Computed values

| Crystal | Symmetry | System | Method | Remark | Result |
|---|---|---|---|---|---|
| monoclinic O₂₉V₁₂ | #12 | - | r2SCAN+U | the magnetic order is undecided | site magnetic moment (max.) 0.40 μB; saturation magnetization 0.05 T; magnitude of the spin polarisation of the Fermi-level density of states 99 %; energetic preference for ferromagnetism over the lowest-lying alternative ordering 0.0 meV per magnetic atom |
| NaP5 | Pnma | - | diffusion Monte Carlo on cohesion (with LDA's fixed nodes, against r2SCAN) | - | DMC correction to the cohesive energy -0.07 eV/atom |
| orthorhombic Al₆Fe₅ | #71 | - | r2SCAN+DMFT at 600 K with a fixed double counting, paramagnetic | - | DMFT gap in the paramagnetic phase 0.0 eV; maximum DMFT instantaneous local moment √⟨m_z²⟩ 2.12 μB; local magnetic moment at long times in dynamical mean-field theory 1.61 μB |
| hexagonal Al₃RuZr₂ | #194 | (10-10) surface | r²SCAN | - | E_vac − EF 3.7 eV |
| tetragonal Se₂Ta₃ | #139 | - | PBEsol+DMFT at 600 K with a fixed double counting | - | magnetic-ion share of the DMFT DOS at the gap edge where that share is smaller (0 if gapless or if a wide band sets the gap) 0.00 % |
| LiBeBO3 | P-1 | - | r²SCAN | - | bulk modulus B0 104 GPa |
| cubic ordered CaTe₀.₂₅S₀.₇₅ | #221 | - | r²SCAN | - | bulk modulus B0 53 GPa |
| Na2Al2TeS3 | Fmm2 | - | r²SCAN | - | mean atomic volume 23 Å³ per atom |
| monoclinic BiCa₂MnO₆ | #14 | - | HSE06 | - | mean atomic volume 12 Å³ per atom |
| HfCo2B2 | I4/mmm | compare: mixture | LDA against the same mixture relaxed again | - | LDA decomposition energy (compound minus competing-phase mixture) -127 meV/atom |
| monoclinic LaMoN₃ | #15 | - | HSE06 | - | theoretical lowest direct bandgap 3.22 eV; ρ 5.65 g/cm^3; signed distance to the hull of all other phases (positive above) 15 meV/atom |
| triclinic ordered Hf₀.₈₇₅Zr₀.₁₂₅O₂ | #1 | - | G0W0@r2SCAN, before the exciton | - | theoretical fundamental gap from G0W0 without electron–hole interaction 6.38 eV |
| CsCl-type SmCd | Pm-3m | - | r²SCAN | - | shear modulus 22 GPa; modulus of elasticity 58 GPa |
| orthorhombic S₂SeY₂ | #62 | (013) surface | r²SCAN | - | surface formation energy 0.6 J/m2 |
| monoclinic Ba₃C₂F₅LaN₄ | #8 | - | HSE06 | - | net magnetization 0.0 μB per atom |
| anti-K2NiF4-type OP₂Sr₄ | - | - | G0W0@HSE06 | - | lowest direct HSE06+G0W0 bandgap 2.63 eV; G0W0 offset of the lowest direct gap above the band gap (HSE06 starting point) 0.06 eV |